Calculated properties

With DFT-PBEsol, we obtain for Ba2SnPbO6 in P4/mmm, tetragonal (at 12 GPa) a density of states within about 0.2 eV of the Fermi level of 0.011 states/eV per atom.
With DFT (LDA), we obtain for Mn2Cu3 in C2/m (+3% biaxial strain in the (001) plane, other dimensions held) a density of states within about 0.2 eV of the Fermi level of 0.743 states/eV per atom, a spin polarisation near the Fermi level of -37.71 % and a largest spin moment on one atom of 3.264 μB.
With DFT-r2SCAN, we obtain for body-centered cubic Mo a density of states within about 0.2 eV of the Fermi level of 0.562 states/eV per atom, a mean Fermi velocity of 8.381 10⁵ m/s, a shear modulus (Hill average) of 127.8 GPa, a Young's modulus (Hill average) of 332.0 GPa, an elastic constant C11 of 497.2 GPa and an elastic constant C12 of 164.1 GPa. As measured, it has a shear modulus of 122.9 GPa (300 K, Hill average from single-crystal stiffnesses), a Young's modulus of 343 GPa (bcc), a C11 of 460 GPa (bcc, single crystal, 298 K) and a C12 of 176 GPa (bcc, single crystal, 298 K).
With DFT-PBE, we obtain for ZrTiVN3 in P3m1, trigonal (-1.6% uniaxial strain along [1-100]) a density of states within about 0.2 eV of the Fermi level of 0.511 states/eV per atom.
With rSCAN, we obtain for Bi in Im-3m a density of states within about 0.2 eV of the Fermi level of 0.638 states/eV per atom, a mean Fermi velocity of 13.86 10⁵ m/s and an energy relative to the R-3m structure of 229.5 meV/atom.
Calculations on InGaNAs in R3m, rhombohedral (+1.2% biaxial strain in the (0001) plane) with DFT-r2SCAN yield a density of states within about 0.2 eV of the Fermi level of 0.197 states/eV per atom, an energy relative to the unstrained cell of 2.150 meV/atom and a mean in-plane stress, positive in tension of 1.532 GPa.
With DFT-PBEsol, we obtain for Hf2V3N5 in R-3m (+1.6% biaxial strain in the (0001) plane) a density of states within about 0.2 eV of the Fermi level of 0.726 states/eV per atom and a mean in-plane stress, positive in tension of 7.091 GPa.
With DFT (LDA), we obtain for InAlB2N4 in P3m1 a density of states within about 0.2 eV of the Fermi level of 0.064 states/eV per atom.